Computed values

[rev-vdW-DF2] Au(111) (clean surface), ordered monolayer of the carboxylic acid C13H26O2 (R-COOH → RCOO* + ½ H2, R = dodecyl) (remark: not checked against measurements; without the herringbone reconstruction; a small difference, which magnifies errors): reaction energy per additional molecule as coverage goes from 3.92 to 4.58 nm⁻² (negative if favourable) = -0.8 eV, reaction energy per additional molecule as coverage goes from 4.58 to 5.49 nm⁻² (negative if favourable) = -1.0 eV
[transition-state theory on optB88-vdW//r2SCAN+rVV10] Co(0001), with a full layer of H in fcc hollows, (dimethylamino)trimethylsilane adsorbed, 0.84 nm² cell (remark: not checked against measurements; another reaction may be faster): Arrhenius E_des for intact molecular desorption at 250 °C = 0.67 eV, decadic logarithm of the molecular desorption rate constant in s⁻¹ at 150 °C = 8.8, decadic logarithm of the molecular desorption rate constant in s⁻¹ at 250 °C = 10.3, decadic logarithm of the molecular desorption rate constant in s⁻¹ at 350 °C = 11.3, decadic logarithm of the molecular desorption rate constant in s⁻¹ at 450 °C = 12.0
[r2SCAN with HSE06 band edges] CN4Si2 (#41), germanium incorporated on the carbon sublattice (remark: the host's gap may be too narrow): acceptor ionization energy (0/−1) = 2.79 eV, transition level ε(0/−1) measured down from the CBM = 2.98 eV, transition level ε(−1/−2) measured from the VBM = 4.01 eV, transition level ε(−1/−2) measured down from the CBM = 1.76 eV
[transition-state theory on optB88-vdW//r2SCAN+rVV10] bare (110) face of tungsten, reaction HfCp(NMe2)3 → Hf(C5H5)(NMe2)2* + NMe2* (HfCp(NMe2)3 = (cyclopentadienyl)tris(dimethylamido)hafnium) at a full inhibitor layer of acetic acid (bound by AcOH → C2H3O2* + ½ H2; 7.4 per nm²), A = 1.48 nm², P = 10 Pa (remark: not checked against measurements; from a constrained structure, not a true saddle; the inhibitors move aside, over an unknown barrier; with estimated vibrations): decadic logarithm of the rate coefficient in s⁻¹ for reaction out of the adsorbed state at 250 °C = -67.8
[LAK + Landauer transport] B-doped Σ3 (111)[1-10] coherent twin grain boundary of fcc Ir, interstitial segregant, 3.12 atoms/nm² of boundary (remark: the same calculation in r2SCAN missed its lab check on pure metals' clean boundaries; the solute hardly binds there; the solute's site lies off the boundary plane; may not be converged): additional specific resistance due to the solute = 0.0787 fΩ m², specific resistance = 0.178 fΩ m², electron reflection coefficient R (mean) = 24.9 %, area-normalized Landauer conductance = 1.396 ×10¹⁵ S/m²
[r2SCAN-D4//ωB97X-D3(BJ)] gas-phase dissociation SnMe3F → SnMe3 + F (remark: not checked against measurements): D_0 = 5.28 eV
[r2SCAN+rVV10] La-substituted ZrO2 in the monoclinic P21/c structure (6.25% of cation sites, filled layer by layer in adjacent planes normal to the polar phase's c axis) with charge-balancing vacancies on 1.56% of the O sublattice, Zr30La2O63 periodic cell, no epitaxial constraint, relaxed lattice: mass density = 5.856 g cm⁻³, effective IR-active phonon frequency = 336 1/cm
[LAK on r2SCAN geometries] a-InGaZnO4 (low density, 4.75 g/cc), Ga atom (bonded to 4 O; 3.60 Å from the defect) at an O vacancy holding one H (charge -1; as H on metal; the missing O was bonded to 2 In and 1 Zn; nearest metals In at 2.1 Å, In at 2.1 Å, Zn at 2.2 Å, Zn at 2.7 Å and Zn at 3.6 Å) (remark: such values missed their lab check; a learned potential made the glass; metals trap two of the electrons, and in HSE06 such forms are almost never as stable as charge +1): ⁷¹Ga C_Q = 21.6 MHz
[r2SCAN] fluorine substituting for oxygen in amorphous indium gallium zinc oxide (In:Ga:Zn = 4:2:3), in place of an O atom that was bonded to two Ga (1.89, 1.92 Å) and two In (2.29, 2.30 Å) (remark: a learned potential made the glass; not checked against measurements; one site in one model; in a larger cell the conduction band may take its electrons): transition level ε(+1/−1) measured down from the CBM = -1.22 eV
[HSE06] substrate-free 1L 2H-MoS2 with one Te adatom (remark: not checked against measurements): binding energy of the free neutral atom to the sheet (positive if bound) = 0.68 eV
[transition-state theory on HSE06-D3(BJ)//r2SCAN+rVV10 (no better than guessing on published processes)] model Cu native oxide (Cu2O(100), [μ-OH] = 5.6 nm⁻²) vs. a-SiO2 ([OH] = 4.1 nm⁻²), initial uptake of HfCl4 after the inhibitor aniline (100 Pa; a layer with a one-molecule gap in each cell wherever it stays), precursor gas at 10 Pa (remark: r2SCAN+rVV10 missed its lab check on sticking probabilities; first steps on ideal surfaces, not a film's selectivity; one patch of a glass that a learned potential made; the slab has a lower form; this approach missed its lab check on selectivity; uptake on oxidised Cu may be too low): log10 of the uptake rate on oxidised Cu over that on SiO2 at 150 °C = 0.0, log10 of the uptake rate on oxidised Cu over that on SiO2 at 250 °C = 0.0, log10 of the uptake rate on oxidised Cu over that on SiO2 at 350 °C = -0.1
[HSE06 on r2SCAN geometries] a-In2O3, In atom (bonded to 6 O; 3.86 Å from the defect) at an O vacancy (charge +2; the missing O was bonded to 3 In; nearest metals In at 2.4 Å, In at 2.6 Å, In at 2.8 Å, In at 3.8 Å and In at 3.9 Å) (remark: such values missed their lab check, which had only other elements; a learned potential made the glass): ¹¹⁵In C_Q = -199 MHz
[RPBE//r2SCAN+rVV10] otherwise H-covered (11-20) surface of 4H-SiC, reaction C2H2(g) → C2H2* (addition to dangling bonds; one C atom bonds to the bare site) at a bare Si atom, H on an adjacent C, 1.07 nm² surface cell (remark: r2SCAN+rVV10 missed its lab check on barriers; the saddle covers only part of the step; the saddle may be that of another motion): activation energy relative to the initial point of the path = 0.16 eV, E_TS − E(separated reactants) = 0.22 eV
[r2SCAN+rVV10] Mg-substituted wurtzite ZnO (50% cation-site substitution), (0001) film, -2% biaxial strain, Zn24Mg24O48 SQS cell, homogeneous polarization switching via the h-BN-like structure: transition-state cell volume normalized per cation site = 20.78 Å³, c/a (TS) = 1.489, calculated electronic band gap (at the transition state) = 2.8 eV
[rev-vdW-DF2 with spin-orbit coupling] 3-layer stack of GaS in AbbA CaaC AbbA stacking, sites labeled bottom to top, uppercase for anions and lowercase for cations (remark: not checked against measurements): average electrostatic potential at the atoms of layer 2 relative to those of layer 1 (layers numbered from the bottom) = 22.6 mV, average electrostatic potential at the atoms of layer 3 relative to those of layer 2 (layers numbered from the bottom) = -22.6 mV
[r2SCAN+rVV10] B-substituted wurtzite Ga0.75Sc0.25N (2.08% cation-site substitution), 0 GPa, Ga35Sc12BN48 quasirandom supercell, single configuration, one polar domain (remark: not checked against measurements): piezoelectric tensor element e33 = 1.53 C/m2, piezoelectric tensor element e31 = -0.53 C/m2, piezoelectric tensor element e15 = -0.25 C/m2, piezoelectric stress constant e31,f of a clamped thin film = -1.23 C/m2
[rev-vdW-DF2] Al(CH3CH(CH2)CH3)3Br* → Al(CH3CH(CH2)CH3)3* + Br* on the Al-terminated Al3Ta(110) surface (remark: this method missed its lab check): reaction barrier measured from the adsorbed reactant = 0.43 eV
[r2SCAN+rVV10] isolated slab with 6 metal-atom layers built from bulk antipolar Pbca HfO2 in the (100) orientation, hkl in the 10.0 × 5.2 × 5.0 Å cell setting, 1 NH3/26 Å² adsorbed on each face (remark: not checked against measurements; sensitive to the arrangement of H; the k-mesh can miss a band edge): IP (average of both sides) = 5.42 eV, mean electron affinity of the two faces = 0.93 eV, calculated electronic band gap (counting any surface states) = 4.5 eV
[RPBE] TiN (Fm-3m), in biaxial tension in (111), equal strains in the plane, free along its normal: average biaxial true stress at 0.8% equibiaxial strain = 4.18 GPa, average biaxial true stress at 2% equibiaxial strain = 9.98 GPa, average biaxial true stress at 4% equibiaxial strain = 18.6 GPa, average biaxial true stress at 6% equibiaxial strain = 26.2 GPa, average biaxial true stress at 8% equibiaxial strain = 32.8 GPa
[r2SCAN+rVV10] freestanding ZrO2 membrane with (111) faces and 5 cation layers, derived from the monoclinic P21/c polymorph, H2O coverage of 6 per 49 Å² on each side (remark: not checked against measurements): average cation Bader charge in cation layer 1 from the surface (averaged over both surfaces) = 2.69 e, average cation Bader charge in cation layer 2 from the surface (averaged over both surfaces) = 2.67 e, average cation Bader charge in cation layer 3 from the surface (averaged over both surfaces) = 2.68 e
[PBEsol on HSE06 geometries] rutile O2Ti, magnesium incorporated on the titanium sublattice, charge -1, spin 1/2, about Cs symmetry, nucleus: O with 3 Ti at 1.93 to 1.99 Å, 2.72 Å from the atom with the most spin, mean of 2 alike (remark: this charge is never the stable one): ¹⁷O A_iso = -5.00 MHz, anisotropic part b of the ¹⁷O hyperfine interaction (A∥ = a_iso + 2b) = -7.28 MHz, electric quadrupole interaction constant eQV_zz/h of O-17 = 1.03 MHz, spin density integrated over the atom's Voronoi cell = 0.045 electrons
[r2SCAN] diamond (Fd-3m structure) in which boron substitutes for 1.56% of the carbon atoms (2.8×10²¹ impurities per cubic centimeter), neutral dopants in a periodic supercell, undoped r2SCAN lattice parameters, without SOC (remark: the same calculation in HSE06 missed its lab check): hole conductivity effective mass = 0.529 m_e, bare plasma energy = 2.69 eV
[HSE06-D3//r2SCAN+rVV10] hexafluoroacetylacetone (enol) adsorbed on bare rutile SnO2(110), coverage 0.78 per nm², reacted: split into C5HO2F6 (on Sn) and H (on O), 1 O-H bond opened (remark: not checked against measurements; depends on the slab's thickness; other products may be lower): energy change on reactive adsorption of the gas-phase molecule (negative if exothermic) = -3.05 eV
[HSE06] In4Pd2Y5 (#55), after r2SCAN structural relaxation, unit cell with c < a < b: G/A (ballistic) across (111) = 0.400 ×10¹⁵ S/m²
[binary-encounter-Bethe (BEB) theory on Hartree-Fock orbitals with an ωB97M-V threshold] gaseous TiCl3(NSi2H6), name: trichloro(disilylamido)titanium (remark: not checked against measurements; Hartree-Fock's electronic state may differ from DFT's): maximum total ionisation cross section by electron impact = 20.9 Å², electron energy E_max at peak ionization cross section = 72 eV
[r2SCAN+rVV10] wurtzite AlN with Li on 4.17% of the cation sites and Si on 8.33% of the cation sites, stress-free, one quasi-random Al42Si4Li2N48 cell, single domain (remark: not checked against measurements): elastic stiffness coefficient c11 (Voigt notation) = 394 GPa, elastic stiffness coefficient c12 (Voigt notation) = 133 GPa, elastic stiffness coefficient c13 (Voigt notation) = 104 GPa, elastic stiffness coefficient c33 (Voigt notation) = 375 GPa, elastic stiffness coefficient c44 (Voigt notation) = 121 GPa
[ωB97M-V/SMD//B3LYP-D4 with no outer waters and a literature proton hydration energy] aqueous half-reaction [AsO(OH)3] + 2 e⁻ ⇌ [AsO2(OH)]²⁻ + H2O (remark: this method missed its lab check; the method's mean absolute error on like measurements is 0.49 V): E° vs SHE = -0.40 V
[rev-vdW-DF2] the reaction Ir(cyclo[C(CHCH3)CHCHCHCH])(cod)* → Ir(cod)* + cyclo[C(CHCH3)CHCHCHCH]* on Al/Ir-terminated IrAl(110), cod: 1,5-cyclooctadiene (remark: this method missed its lab check): reaction barrier measured from the adsorbed reactant = 0.13 eV
[harmonic transition-state theory on optB88-vdW//rev-vdW-DF2] SiF3CH3* -> SiF2CH3* + F* on PtSi(011) with Si termination, in the b < a < c setting (remark: the same calculation in rev-vdW-DF2 missed its lab check on barriers): log10 of the forward rate coefficient in s⁻¹ at 200 °C = 1.0, log10 of the forward rate coefficient in s⁻¹ at 300 °C = 2.9, log10 of the forward rate coefficient in s⁻¹ at 400 °C = 4.2, log10 of the backward rate constant in site⁻¹ s⁻¹ at 300 °C and unit coverages = -4.4, log10 of the reactive sticking probability at 300 °C = -9.4
[HISS] SiO2/Si(110), Si dangling bond (backed by three Si, a centre of the Pb family) near the interface, 0.9 Å into the Si from interface 1, total charge 0, reaction: Si• + H2O → Si-OH + H (remark: one path at one site in one model; the bonds that change differ from those named; the released atom ends up bonded, not free; not checked against measurements): backward barrier = 1.10 eV
[PBEsol ΔSCF on r2SCAN+rVV10 geometries] adsorbate-free Rh (111) facet, Si atom (bonded to N and 3 C; one of 2 alike) of intact adsorbed SiMe3(NHSiMe3), adsorbed at a surface density of 1.01 × 10¹⁴ per cm² (remark: its lab check passed, but had no case like this; at best metastable, as a reacted form is lower): binding energy of the Si 2p3/2 photoemission line (zero at the Fermi level, calibrated using one measured line) = 100.11 eV
[a collision-limit estimate on ωB97M-V//PBE0-D3(BJ)] gas-phase reaction SbCl2(OiPr) → SbCl2 + OiPr (remark: not checked against measurements): maximum possible log10 k∞ at 200 °C, k∞ in s⁻¹ = -14.4, maximum possible log10 k∞ at 300 °C, k∞ in s⁻¹ = -8.5, maximum possible log10 k∞ at 400 °C, k∞ in s⁻¹ = -4.3